First-principles data

- Hf_Zn-H complex near the a-Al2O3/a-InGaZn4O7 interface, d_int = 2.3 Å (in a-InGaZn4O7, from interface #1): r2SCAN (remark: one site in one model; one charge is only metastable; its depth differs with its charge; not checked against measurements) +3/+2 trap level above the valence band edge of amorphous InGaZn4O7 3.85 eV
- substitutional lanthanum (La_Hf) near the interface in an amorphous HfO2-on-InGaZn4O7 stack, both layers amorphous, at a depth of 0.8 Å in amorphous HfO2 from interface 1, 5-fold coordinated by O: r2SCAN (remark: one site in one model; a metastable level in HSE06; involves a charge at which the stack's own anions bond to each other; the same calculation in HSE06 missed its lab check) +1/0 trap level above the valence band edge of amorphous InGaZn4O7 1.17 eV